Computed values

ordered MoS0.5SeTe0.5 (C2/m), ultrathin sheet, 1-layer slab / HSE06+D3 / mean NN distance 2.480 Å / thickness between the outermost atoms 3.572 Å / lattice parameter a 3.286 Å / unit-cell edge length b 5.672 Å
Fe3Al2B2 (Cmmm), (110) surface, 8.5 Å film / DFT (PBEsol) / mean NN distance 2.087 Å / slab thickness between the outermost nuclei 7.959 Å / smallest interatomic separation 1.723 Å
Ir1 Y8 Zn2(110) (C2/m), 4.8 Å thick film / DFT (r2SCAN) / mean NN distance 2.705 Å / slab thickness between the outermost nuclei 3.756 Å / smallest interatomic separation 2.434 Å
ordered In0.5Ga0.5Sb(110) (I-42d), 6.7 Å thick film / hybrid DFT (HSE06) / mean NN distance 2.692 Å / slab thickness between the outermost nuclei 5.183 Å / smallest interatomic separation 2.630 Å
O1 Sr2 Te1(110) (Cmcm), 4.1 Å thick film / hybrid DFT (HSE06) / mean NN distance 2.444 Å / slab thickness between the outermost nuclei 2.715 Å / smallest interatomic separation 2.138 Å
Ga3 Pt1 Sr1(100) (I4mm), 6.5 Å thick film / DFT (r2SCAN) / mean NN distance 2.669 Å / slab thickness between the outermost nuclei 4.712 Å / smallest interatomic separation 2.495 Å
Cu3 Ni2 Y2(100) (C2/m), 8.8 Å thick film / DFT (r2SCAN) / mean NN distance 2.518 Å / slab thickness between the outermost nuclei 6.999 Å / smallest interatomic separation 2.397 Å
LaAg2Sn2 (I4/mmm), (100) surface, 6.8 Å film / DFT (r2SCAN) / mean NN distance 2.868 Å / slab thickness between the outermost nuclei 5.148 Å / smallest interatomic separation 2.715 Å
B1 Ga1 P2(11-20) (P3m1), 8.7 Å thick film / hybrid DFT (HSE06) / mean NN distance 2.071 Å / slab thickness between the outermost nuclei 8.194 Å / smallest interatomic separation 1.846 Å
Ti1 W2(101) (I4/mmm), 11.9 Å thick film / DFT (r2SCAN) / mean NN distance 2.640 Å / slab thickness between the outermost nuclei 10.54 Å / smallest interatomic separation 2.481 Å
Al5 N6 Sc1(10-10) (P31m), 14.3 Å thick film / hybrid DFT (HSE06) / mean NN distance 1.867 Å / slab thickness between the outermost nuclei 13.01 Å / smallest interatomic separation 1.772 Å
Bi1 Cs1 Na2(110) (Fm-3m), 5.7 Å thick film / DFT (r2SCAN) / mean NN distance 3.292 Å / slab thickness between the outermost nuclei 4.780 Å / smallest interatomic separation 3.143 Å
Ge2 Rh2 U1(100) (P4/nmm), 6.2 Å thick film / DFT (PBEsol) (remark: not the ground state) / mean NN distance 2.495 Å / slab thickness between the outermost nuclei 4.661 Å / smallest interatomic separation 2.365 Å
Ba3 Ga2 Pd2(100) (Immm), 4.3 Å thick film / DFT (r2SCAN) / mean NN distance 2.822 Å / slab thickness between the outermost nuclei 3.256 Å / smallest interatomic separation 2.402 Å
Ir1 V8(110) (I4/mmm), 12.6 Å thick film / DFT (r2SCAN) / mean NN distance 2.533 Å / slab thickness between the outermost nuclei 10.53 Å / smallest interatomic separation 2.496 Å
AlTiSiN (P63mc), (10-10) surface, 9.8 Å film / DFT (r2SCAN) (remark: doubtful: the cells may differ in a second way, such as a distortion that only some of them made, so their differences needn't come from the stated change) / mean NN distance 2.075 Å / smallest interatomic separation 1.752 Å
MgLa2Co2 (P4/mbm), (101) surface, 8.7 Å film / DFT (r2SCAN) / mean NN distance 2.372 Å / slab thickness between the outermost nuclei 8.797 Å / smallest interatomic separation 2.162 Å
Ga1 Pd2 Si1 Sr1(100) (P4/nmm), 6.4 Å thick film / DFT (r2SCAN) / mean NN distance 2.592 Å / slab thickness between the outermost nuclei 4.470 Å / smallest interatomic separation 2.357 Å
C1 Mg2 Y6(110) (C2/m), 11.4 Å thick film / DFT (PBEsol) / mean NN distance 2.616 Å / slab thickness between the outermost nuclei 8.483 Å / smallest interatomic separation 2.384 Å
Al5 V4(001) (I4/mmm), 7.1 Å thick film / DFT (r2SCAN) / mean NN distance 2.558 Å / slab thickness between the outermost nuclei 5.716 Å / smallest interatomic separation 2.373 Å
Al1 Ir1 Li1 Nb1(110) (F-43m), 8.6 Å thick film / DFT (r2SCAN) / mean NN distance 2.567 Å / slab thickness between the outermost nuclei 8.937 Å / smallest interatomic separation 2.479 Å
Hf2RuZn (P4/mmm), (110) surface, 11.4 Å film / DFT (r2SCAN) / mean NN distance 2.748 Å / slab thickness between the outermost nuclei 9.231 Å / smallest interatomic separation 2.640 Å
low-cristobalite AlPO4(110) (C222_1), 5.1 Å thick film / DFT (r2SCAN) (remark: doubtful) / mean NN distance 1.566 Å / smallest interatomic separation 1.522 Å
Al1 Pd2 Sr1(11-20) (R-3m), 8.7 Å thick film / DFT (r2SCAN) / mean NN distance 2.671 Å / slab thickness between the outermost nuclei 6.581 Å / smallest interatomic separation 2.484 Å
AgCu (P21/m), (001) surface, 6.0 Å film / DFT (r2SCAN) / mean NN distance 2.527 Å / slab thickness between the outermost nuclei 4.372 Å / smallest interatomic separation 2.436 Å
BaGeAs2 (I-42d), (110) surface, 13.2 Å film / hybrid DFT (HSE06) / mean NN distance 2.606 Å / slab thickness between the outermost nuclei 11.82 Å / smallest interatomic separation 2.276 Å
Ag2 As1 Ba1 Bi1(100) (P4/nmm), 9.4 Å thick film / DFT (PBEsol) / mean NN distance 2.773 Å / slab thickness between the outermost nuclei 7.286 Å / smallest interatomic separation 2.531 Å
ZrRh5Al4, (101) film, about 9 Å thick (on the ordered crystal's own axes), with Ga for the outermost Al / DFT (PBEsol) / mean NN distance 2.510 Å / thickness between the outermost atoms 8.146 Å / first-neighbor distance from a substitutional site to the film's host atoms 2.461 Å
ordered In0.5Al0.5P0.5Sb0.5(11-20) (R3m), 10.5 Å thick film / DFT (r2SCAN) / mean NN distance 2.537 Å / slab thickness between the outermost nuclei 9.964 Å / smallest interatomic separation 2.304 Å
C2 Sc4 Se1 Sn1(11-20) (P-6m2), 6.8 Å thick film / DFT (r2SCAN) / mean NN distance 2.325 Å / slab thickness between the outermost nuclei 6.163 Å / smallest interatomic separation 2.118 Å
V2TiO5 (Cmcm), (001) surface, 14.6 Å film / hybrid DFT (HSE06) / mean NN distance 1.893 Å / slab thickness between the outermost nuclei 12.89 Å / smallest interatomic separation 1.765 Å
MnNi2S6 (C2/m), sheet, 2 layers / r2SCAN+rVV10 / mean NN distance 2.259 Å / thickness between the outermost atoms 8.192 Å / mean interlayer spacing ⟨d⟩ 5.599 Å